First-principles data

LDA predicts that MgTaPtAu [P4mm] has a DOS within ~0.2 eV of EF of 0.544 states/eV per atom and a mean Fermi speed of 5.514 10⁵ m/s.